First-principles data

Within rev-vdW-DF2, the reaction Ru(dmbd)(CO)3* → Ru(CH3C(CH2)C(CH2)CH2)(CO)3* + H* on Ru(10-15) precovered with 1.2 dmbd per nm² (1.69 nm² cell, dmbd: 2,3-dimethylbutadiene) (remark: this method missed its lab check on clean surfaces' barriers) is found to have a transition-state energy relative to the gas-phase reactant of -3.47 eV.
the dissociation of adsorbed MoOF4 into adsorbed MoOF3 and F on F-precovered Mo(110) (10.7 F atoms per nm²) (in-plane cell area 1.12 nm²) was studied in rev-vdW-DF2 (remark: this method missed its lab check on clean surfaces' barriers; the layer has a lower arrangement that the search missed; the layer rearranges into a higher form than its reference, and a lower one may exist), where its transition-state energy relative to the gas-phase reactant equals -2.21 eV and its change in apparent activation energy relative to the clean surface, both measured from the gas phase equals 1.23 eV.
the reaction Ir(MeCp)(cod)* → Ir(cod)* + (MeCp)* on Ir(111) precovered with 7.4 O per nm² (1.61 nm² cell, cod: 1,5-cyclooctadiene) was studied in optB88-vdW//rev-vdW-DF2 (remark: the same calculation in rev-vdW-DF2 missed its lab check on clean surfaces' barriers; any barrier to entering the layer is left out; DFT didn't follow the whole path), where its transition-state energy relative to the gas-phase reactant equals -0.18 eV.
Within rev-vdW-DF2, the dissociation of adsorbed SiH3N(CH3)2 into adsorbed SiH2N(CH3)2 and H on the Si-terminated C54-TiSi2(111) surface precovered with 4.4 CH3CH(CH3)O/nm² (in-plane cell area 1.36 nm²) (remark: this method missed its lab check on clean surfaces' barriers; the layer has a lower arrangement that the search missed; the surface itself rearranges; counts from the reactant's rearranged layer; the top may be too high, as its layer is in a higher form than the reactant's; the search may have missed a lower arrangement of the layer) is found to have a transition-state energy relative to the gas-phase reactant of 1.38 eV.
the Al3Ti(110) surface reaction TiCl4* → TiCl3* + Cl* (Al-terminated slab, 17.1 at./nm² of preadsorbed Al) (in-plane cell area 1.4 nm²) was studied in rev-vdW-DF2 (remark: this method missed its lab check on clean surfaces' barriers; DFT didn't follow the whole path), where its transition-state energy relative to the gas-phase reactant equals -0.49 eV and its change in apparent activation energy relative to the clean surface, both measured from the gas phase equals 1.29 eV.
Within optB88-vdW//rev-vdW-DF2, the reaction Rh(acac)(cod)* → Rh(cyclo[CCH2CH2CHCHCH2CH2CH])(acac)* + H* on Rh(211) precovered with 7.9 O per nm² (1.78 nm² cell, acac: acetylacetonate, cod: 1,5-cyclooctadiene) (remark: the same calculation in rev-vdW-DF2 missed its lab check on clean surfaces' barriers; the surface itself rearranges; any barrier to entering the layer is left out) is found to have a transition-state energy relative to the gas-phase reactant of -0.92 eV.
the reaction Co(Me-amd)2* → Co(CH3NC(CH2)NCH3)(Me-amd)* + H* on Si-terminated CoSi2(111) precovered with 8.1 H per nm² (1.49 nm² cell, Me-amd: N,N'-dimethylacetamidinate) was studied in r2SCAN+rVV10//rev-vdW-DF2 (remark: the same calculation in rev-vdW-DF2 missed its lab check on clean surfaces' barriers; the layer has a lower arrangement that the search missed; may be bound too weakly, as this method favours another spin), where its transition-state energy relative to the gas-phase reactant equals -2.67 eV.
the dissociation of adsorbed SiH2Cl2 into adsorbed SiH2Cl and Cl on the F-covered, Si-terminated Mo3Si(110) surface (14.8 F nm⁻²) (in-plane cell area 1.35 nm²) was studied in optB88-vdW//rev-vdW-DF2 (remark: the same calculation in rev-vdW-DF2 missed its lab check on clean surfaces' barriers; the layer has a lower arrangement that the search missed; the surface itself rearranges; counts from the reactant's rearranged layer; the top may be too high, as its layer is in a higher form than the reactant's; may include a further rebuilding of the surface), where its transition-state energy relative to the gas-phase reactant equals 2.02 eV.
SiH3Cl(ad) → SiH3(ad) + Cl(ad) on Ni/Si-terminated NiSi(111) precovered with PF3 at 2.6 × 10¹⁴ cm⁻² (in-plane cell area 1.16 nm²) was studied in rev-vdW-DF2 (remark: this method missed its lab check on clean surfaces' barriers; any barrier to entering the layer is left out), where its transition-state energy relative to the gas-phase reactant equals 0.23 eV.
the reaction Si2H6* → SiH3SiH2* + H* on Si-terminated tetragonal MoSi2(112) precovered with 9.7 CO per nm² (1.24 nm² cell) was studied in r2SCAN+rVV10//rev-vdW-DF2 (remark: the same calculation in rev-vdW-DF2 missed its lab check on clean surfaces' barriers; the layer has a lower arrangement that the search missed; the surface itself rearranges; the layer rearranges into a higher form than its reference, and a lower one may exist; may include a further rebuilding of the surface; a lower path may have been missed; any barrier to entering the layer is left out; the top lies below the separated reactants or products), where its transition-state energy relative to the gas-phase reactant equals -0.04 eV.